β-ZrF4 (100) surface, ligand transfer F* + SiCl4 → Cl* + SiFCl3, which hands Cl to a top Zr atom (originally bonded to 6 F; already with 2 Cl in place of as many F), 1.54 nm² supercell by rev-vdW-DF2//r2SCAN+rVV10 (remark: not checked against measurements) → energy of adsorption before the reaction step (negative if bound) -0.41 eV, ΔE from separated reactants to adsorbed products, prior to desorption 0.42 eV
Cl-covered Si(111), reaction PH3(g) + Cl* → PH2* + HCl(g) (exchange with a surface group; the two bonds swap partners) at a surface Si atom, 1.15 nm² cell by HSE06-D3(BJ)//r2SCAN+rVV10 (remark: not checked against measurements) → energy change on reactant adsorption (adsorbed minus separated) -0.18 eV, reaction energy from separated reactants to separated products 0.35 eV
(0001) surface of β-Si3N4 terminated by NH2 (6.0 nm⁻²) and NH (6.0 nm⁻²), etch step (*N)2SiF2 + SF4(g) → (*N)SiF3 + *N(SF3) (SF4 breaking the Si-N back bond; once the site has reacted with 1 HF; the site also has a dative bond to *NH2), cell area 1.50 nm² by r2SCAN+rVV10 (remark: not checked against measurements) → energy change on adsorption of the intact reactant (negative if bound) -0.76 eV, reaction energy from separated reactants to product 0.24 eV
α-cristobalite SiO2(101) with 4.9 Q3 silanols (single Si-OH) per nm², reaction O-H* + Ni(iPr-amd)2 → O-Ni(iPr-amd)* + HiPr-amd (first ligand exchange; iPr-amd = N,N'-diisopropylacetamidinato), 1.63 nm² supercell by rev-vdW-DF2//r2SCAN+rVV10 (remark: not checked against measurements) → energy of adsorption before reaction, with negative values for bound states -1.91 eV, reaction energy from separated reactants to separated products -0.48 eV, reaction energy at the most stable site found, from separated reactants to separated products -0.47 eV
hydroxylated monoclinic HfO2(001), with 7.6 bridging OH per nm², reaction O-H* + TiCl4 → O-TiCl3* + HCl (first ligand exchange), 1.06 nm² cell by HSE06-D3(BJ)//r2SCAN+rVV10 (remark: not checked against measurements) → energy change on reactant adsorption (adsorbed minus separated) -2.42 eV, reaction energy from separated reactants to separated products -1.51 eV, reaction energy from separated reactants to separated products at the most favorable site found -1.85 eV, reaction energy ΔE_r before product desorption, referenced to the separated reactants -2.10 eV, desorption energy of the gas-phase product 0.59 eV
uncovered Rh(111) surface, reaction CCTBA → CO* + C11H10Co2O5* (dissociative adsorption), 0.99 nm² supercell by rev-vdW-DF2//r2SCAN+rVV10 (remark: not checked against measurements; its electronic state is in doubt; r2SCAN+rVV10's magnetism here may be an artefact) → energy of adsorption before reaction, with negative values for bound states -4.13 eV, product energy referenced to the separated reactants, at the energetically preferred site found -3.46 eV
H-covered 3C-SiC(001)-2×1, reaction SiCl2(g) + H* → SiHCl2* (insertion in a surface bond) at a surface Si atom, 1.52 nm² cell by ωB97M-V//r2SCAN+rVV10 (remark: not checked against measurements) → energy of adsorption before reaction, with negative values for bound states -0.43 eV, reaction energy relative to the separated reactants -1.53 eV
hydroxylated α-Al2O3(0001), with 15.3 bridging OH per nm², reaction O-BCl2* + H2O → O-BCl(OH)* + HCl (co-reactant's ligand exchange; following O-H* + BCl3 → O-BCl2* + HCl; the grafted B is bonded to one O of the surface), 1.37 nm² cell by RPBE//r2SCAN+rVV10 (remark: not checked against measurements) → energy change on reactant adsorption (adsorbed minus separated) -0.26 eV, reaction energy from separated reactants to separated products -0.50 eV, reaction energy from separated reactants to separated products at the most favorable site found -0.62 eV, reaction energy ΔE_r before product desorption, referenced to the separated reactants -0.58 eV, desorption energy of the gas-phase product 0.07 eV
amorphous Si2N2O with NH2, OH and NH surface densities of 1.7, 3.4 and 3.4 nm⁻², respectively, etch step (*NH)2(*O)Si(OH) + HCl(g) → (*NH)2SiCl(OH) + *OH (HCl breaking the Si-O back bond), at the silicon atom that originally has 1.62 and 1.66 Å Si-O bonds and 1.70 and 1.73 Å Si-N bonds, losing the 1.66 Å bond, 1.18 nm² per cell by HSE06-D3(BJ)//r2SCAN+rVV10 (remark: not checked against measurements; a proton is already shared or passed in the adsorbed state; one patch of a glass that a learned potential made; one site of one small amorphous model; the surface is metastable, as it has a lower form) → energy change on adsorption of the intact reactant (negative if bound) -0.82 eV
otherwise clean AlN(11-20), reaction H2(g) + C2H5* → H* + C2H6(g) (exchange with a surface group; the molecule's H atom bonds to the surface group's C atom, and the rest of the molecule stays on the surface) at a surface Al atom, a neighbouring N bears H, 1.07 nm² cell by HSE06-D3(BJ)//r2SCAN+rVV10 (remark: not checked against measurements) → energy change on reactant adsorption (adsorbed minus separated) -0.25 eV, reaction energy from separated reactants to separated products -0.20 eV
hydroxylated wurtzite ZnO(10-10), with 3.0 terminal OH, 3.0 bridging OH and 3.0 H2O per nm², etch step *Zn + *OH + HF(g) → *Zn-F + H2O(g) (HF turning OH into H2O), 1.34 nm² cell by rev-vdW-DF2//r2SCAN+rVV10 (remark: not checked against measurements) → energy change on adsorption of the intact reactant (negative if bound) -0.80 eV, reaction energy from separated reactants to separated products -0.29 eV, reaction energy before product desorption (relative to isolated reactants) -0.96 eV, desorption energy of the gas-phase product 0.67 eV
H-terminated Ge(111) (one H per surface Ge atom), etch step (*Ge)SiCl3 + HCl(g) → *GeH + SiCl4(g) (HCl breaking the last Si-Ge back bond), cell area 1.25 nm² by RPBE//r2SCAN+rVV10 (remark: not checked against measurements) → energy change on adsorption of the intact reactant (negative if bound) 0.08 eV, reaction energy from separated reactants to separated products -0.77 eV, reaction energy before product desorption (relative to isolated reactants) -0.63 eV, desorption energy of the gas-phase product -0.15 eV
otherwise H-passivated diamond(001)-2×1, reaction B(CH3)3(g) → B(CH3)2* + CH3* (dissociative adsorption) at the two atoms of one dimer (bare C and bare C), 1.01 nm² supercell by r2SCAN+rVV10 (remark: not checked against measurements) → energy of adsorption before reaction, with negative values for bound states -0.38 eV, reaction energy relative to the separated reactants -2.33 eV
hydroxylated β-Ga2O3(010), with 5.8 terminal OH and 5.8 bridging OH per nm², reaction O-H* + ZnEt2 → O-ZnEt* + C2H6 (first ligand exchange), 1.37 nm² cell by RPBE//r2SCAN+rVV10 (remark: not checked against measurements) → energy change on reactant adsorption (adsorbed minus separated) 0.47 eV, reaction energy from separated reactants to separated products -1.42 eV, reaction energy from separated reactants to separated products at the most favorable site found -1.36 eV, reaction energy ΔE_r before product desorption, referenced to the separated reactants -1.09 eV, desorption energy of the gas-phase product -0.33 eV
uncovered Pd(111) surface, reaction H2O → OH* + H* (dissociative adsorption), 1.05 nm² supercell by r2SCAN+rVV10 (remark: not checked against measurements; r2SCAN+rVV10's magnetism here may be an artefact) → energy of adsorption before reaction, with negative values for bound states -0.53 eV, reaction energy relative to the separated reactants -0.15 eV, product energy referenced to the separated reactants, at the energetically preferred site found -0.29 eV
clean Y2O3(111), bixbyite (D5_3) structure, ligand transfer O* + NbCl5 → O-NbCl4* + Cl*, which hands Cl to a top Y atom (originally bonded to 5 O), 1.94 nm² supercell by rev-vdW-DF2//r2SCAN+rVV10 (remark: not checked against measurements) → energy of adsorption before the reaction step (negative if bound) -3.64 eV
H-covered (000-1) surface of InN, reaction AlCH3(g) + H* → AlH(CH3)* (insertion in a surface bond) at a surface N atom, three out of four top-layer atoms carry H, 1.30 nm² simulation cell by rev-vdW-DF2//r2SCAN+rVV10 (remark: not checked against measurements) → energy of adsorption before reaction, with negative values for bound states -2.57 eV, reaction energy relative to the separated reactants -2.55 eV
clean InP(110), reaction Te(C2H5)2(g) → TeC2H5* + C2H5* (dissociative adsorption; TeC2H5 goes to the In atom and C2H5 to the P atom) at two bonded surface atoms (bare In and bare P), 1.47 nm² cell by RPBE//r2SCAN+rVV10 (remark: not checked against measurements) → energy change on reactant adsorption (adsorbed minus separated) -0.27 eV, reaction energy relative to the separated reactants -0.49 eV
bare Re(0001), reaction WCl5 → WCl4* + Cl* (dissociative adsorption), 1.05 nm² cell by RPBE//r2SCAN+rVV10 (remark: not checked against measurements) → energy of adsorption before reaction, with negative values for bound states -2.36 eV, reaction energy relative to the separated reactants -2.31 eV, product energy referenced to the separated reactants, at the energetically preferred site found -2.86 eV
bare GaAs(110), reaction N2H4 → NHNH2* + H* (dissociative adsorption), 1.35 nm² cell by HSE06-D3(BJ)//r2SCAN+rVV10 (remark: not checked against measurements) → energy of adsorption before reaction, with negative values for bound states -1.44 eV, reaction energy relative to the separated reactants -0.50 eV
otherwise clean GaN(10-10) with one Sc placed in the nearest top site of like kind that is not bonded to the site, reaction NH3(g) + CH3* → NH2* + CH4(g) (exchange with a surface group; the molecule's H atom bonds to the surface group's C atom, and the rest of the molecule stays on the surface) at a surface Ga atom, adjacent N-H group, surface supercell of 1.32 nm² by r2SCAN+rVV10 (remark: not checked against measurements) → energy of adsorption before reaction, with negative values for bound states -1.61 eV, reaction energy from separated reactants to separated products -1.15 eV, energy of the adsorbed products relative to the separated reactants, before desorption -1.53 eV, desorption energy of the gaseous product 0.38 eV
F-covered bixbyite In2O3(111) with 3.4 F atoms per nm², ligand transfer F* + SiHCl(CH3)2 → Cl* + SiHF(CH3)2, which hands Cl to a top In atom (originally bonded to 3 O and 3 F), 1.78 nm² supercell by r2SCAN+rVV10 (remark: not checked against measurements; the reagent may bind far more strongly at the surface's O) → energy of adsorption before the reaction step (negative if bound) -0.51 eV
uncovered Pt(111) surface, reaction MoOCl4 → MoOCl3* + Cl* (dissociative adsorption), 1.07 nm² supercell by RPBE//r2SCAN+rVV10 (remark: not checked against measurements; its electronic state is in doubt) → energy of adsorption before reaction, with negative values for bound states 0.22 eV